Simulation summary

Crystal  Space group  System  Functional  Remark  Result
decomposition of surface-bound CH2CC to surface-bound CHCC and hydrogen adatom on Mo(111)  -  -  rev-vdW-DF2  this method missed its lab check  activation barrier from the adsorbed reactant 0.70 eV
4H-SiC  P63mc  interstitial Ta, in its lowest form at each charge  DD-r2SCAN  not checked against measurements  transition level above valence band (+3/+2) 1.13 eV; pressure coefficient of the transition level's height above the valence band (+3/+2) 0 meV/GPa; pressure coefficient of the transition level's depth below the conduction band (+3/+2) 3 meV/GPa
slab model of the monoclinic ZrO2 (110) surface (P21/c, free-standing, 8 cation layers)  -  with 1 HCl taken up on each face per 39 Å² cell  r2SCAN+rVV10  not checked against measurements  mean bond length in cation layer 1 (counted from the surface, mean of both faces) 2.137 Å; mean bond length in cation layer 2 (counted from the surface, mean of both faces) 2.144 Å; mean bond length in cation layer 3 (counted from the surface, mean of both faces) 2.137 Å; mean bond length in cation layer 4 (counted from the surface, mean of both faces) 2.142 Å
OH adsorbed on amorphous SiO2 with 4.1 Si-CH3 per nm²  -  coverage 0.69 per nm², intact  ωB97M-V//r2SCAN+rVV10  not checked against measurements; one small patch, and a learned potential made the glass; at best metastable, as a reacted form is lower in r2SCAN+rVV10; a bond of the surface opens  adsorption energy (negative if bound) -1.31 eV
antipolar Pbca Hf0.5Zr0.5O2 (011) slab in vacuum (3 cation layers)  -  indexed on a 10.0 × 5.2 × 5.1 Å cell, Hf and Zr in alternate planes, bare  LDA on r2SCAN+rVV10 geometries  not checked against measurements  energy of the crystal that it was cut from relative to the bulk monoclinic (P21/c) phase 26.8 meV per cation
clean Al(111) surface after uptake of 14.5 S atoms/nm²  -  0.83 nm² cell  RPBE//r2SCAN+rVV10  a rebuilt layer, which a real surface needn't reach; r2SCAN+rVV10 missed its lab check on level shifts  work function 3.95 eV; change in work function from the unmodified surface -0.07 eV
thermal ALD of Ir on Ir(111) from Ir(CH2CHCHCH2)Cp, then O2, then NH3  -  doses: 10 Pa for 2 s then 100 Pa for 10 s then 100 Pa for 10 s, with 5 s purges  a mean-field microkinetic model on optB88-vdW//rev-vdW-DF2 (worse than guessing on published processes)  this model missed its lab check; the model has no sink for the precursor's carbon, so any that stays limits growth; no growth of Ir, with solid C favoured; that may be false, as this functional puts deposition too far uphill  net Ir growth per cycle (100 °C) 0.00 atoms/nm²; net Ir growth per cycle (200 °C) 0.00 atoms/nm²
AlN(0001) with 75% of the surface Al atoms bearing NH2 and 25% bearing NH3  -  reaction N-H* + HfCp2Cl2 → N-Hf(C5H5)2Cl* + HCl (HfCp2Cl2 = dichlorobis(cyclopentadienyl)hafnium), 1.00 nm² cell  ωB97M-V//r2SCAN+rVV10  r2SCAN+rVV10 missed its lab check on barriers; a higher saddle may lie on the way; the polar slab has an unscreened field  activation barrier (from the adsorbed state) 2.08 eV; transition-state energy (relative to the separated reactants) 1.20 eV
CuAl2  I4/mcm  free-standing 1.84 nm thick (110) film, 17 atomic layers, both faces Al-terminated and cut 1.35 Å above the next Al layer, with 4.9 H atoms/nm² adsorbed in an ordered layer on the top face, 300 K, current along [1-1-1]  PBEsol on rescaled r2SCAN geometries  not checked against measurements  ballistic conductance per width 16.3 G₀/nm; ballistic conductance per cross-sectional area 0.684 ×10¹⁵ S/m²; ratio to the bulk's ballistic conductance per area 0.696; ratio to the bulk's conductivity (at the same constant relaxation time) 0.489; ratio to the clean film's ballistic conductance (along the same crystal direction) 0.848
anatase TiO2 with 1 Sr for Ti and 1 O vacancy in 8 formula units  -  lowest arrangement found, stress-free, space group P1, the ideal anatase cell's axes a ≤ b  GGA-PBEsol  the same calculation in r2SCAN+rVV10 missed its lab check; the anatase cell is probably only metastable; the anatase cell is partly reconstructed  soft-mode frequency along a 205 cm-1; soft-mode frequency along b 214 cm-1; soft-mode frequency along c 297 cm-1; soft-mode share of the ionic permittivity along a 0.12; soft-mode share of the ionic permittivity along b 0.17; soft-mode share of the ionic permittivity along c 0.09
Si2H6 on Si-terminated tetragonal MoSi2(112)  -  -  rev-vdW-DF2  -  zero-point energy change on adsorption 0.02 eV; net Bader charge on the adsorbate -0.05 e; work function change on adsorption (one adsorbate per 1.24 nm²) -0.01 eV; highest harmonic wavenumber of the adsorbate 2148 cm-1
β-Si3N4(0001) (6.0 NH2/nm², 6.0 NH/nm²)  -  C atom (bonded to H, 2 C and Mg; one of 7 alike) of intact adsorbed MgCp2, coverage 0.67 per nm²  r2SCAN ΔSCF on r2SCAN+rVV10 geometries  its lab check passed, but had no case like this; partly dissociated, with a bond stretched by over 18%  core-level C 1s binding energy (from the vacuum level of the adsorbate-free surface, calibrated to one measured line) 288.00 eV
a-InGaZnO4 slab with 6.9 surface OH per nm²  -  reaction O-H* + Hf(NMe2)4 → O-Hf(NMe2)3* + HNMe2 (Hf(NMe2)4 = tetrakis(dimethylamido)hafnium) at a full inhibitor layer of aniline (bound by aniline + OH* → C6H6N* + H2O; 4.3 per nm²), 1.16 nm² cell, gas at 10 Pa  transition-state theory on optB88-vdW//r2SCAN+rVV10  not checked against measurements; a higher saddle may lie on the way; may be too low, as electrons probably enter the slab's coarsely sampled conduction band; one patch of a glass that a learned potential made; the slab has a lower form; with estimated vibrations  log10 of the rate constant of the reaction from the adsorbed state in s⁻¹ (250 °C) -25.4
SiMe3(NHSiMe3) adsorbed on fluorinated monoclinic HfO2(-111), with 18.3 F per nm²  -  coverage 0.76 per nm², intact  r2SCAN+rVV10  not checked against measurements; the surface is metastable, as it has a lower form; a bond of the surface opens  adsorption energy (negative if bound) -0.73 eV
a-InGaZnO (In:Ga:Zn = 1:2:1)  -  In atom (bonded to 5 O; 2.72 Å from the defect) at an O vacancy (charge +2; the missing O was bonded to 3 In; nearest metals In at 2.3 Å, In at 2.5 Å, In at 2.7 Å, Ga at 3.3 Å and Ga at 3.9 Å)  HSE06 on r2SCAN geometries  such values missed their lab check, which had only other elements; a learned potential made the glass  quadrupole coupling C_Q of ¹¹⁵In -286 MHz
isolated neutral Ne–Bi diatomic system  -  lowest electronic state found, the interaction energy over the bare nuclei's repulsion  scalar-relativistic r2SCAN  not checked against measurements; lacks spin-orbit coupling, which matters here  screening function (2.6 Å apart) 9.39e-05; screening function (2.8 Å apart) 5.24e-05; screening function (3 Å apart) 2.79e-05; screening function (3.25 Å apart) 1.14e-05; screening function (3.5 Å apart) 3.44e-06